Calculations on Nb<sub>2</sub>W<sub>2</sub>As<sub>3</sub>P<sub>5</sub> (#8) (uniaxially strained by -2% along [010]) with r²SCAN yield a longest W–neighbour distance in the first coordination sphere of 2.984 angstrom and an average transverse strain of 0.405 %.

Calculations on Y<sub>3</sub>NiAlS<sub>7</sub> (#173) (in the ferromagnetic phase) with GGA-PBE yield a cell parameter a of 9.552 angstrom, a unit-cell parameter c of 6.193 angstrom, a density of 3.915 g/cm3 and an average nearest-neighbor distance of 2.427 angstrom.

With GFN1-xTB (tight binding), we obtain for Ga<sub>4</sub>AlAs<sub>5</sub> (#8) (remark: without LO-TO splitting) a highest optical phonon frequency at Γ of 325 cm^-1.

Calculations on RuNb<sub>4</sub>VN<sub>6</sub> (#156) with MACE-MPA-0 (machine-learned potential) yield an atomic volume of 10.7 Å^3/atom.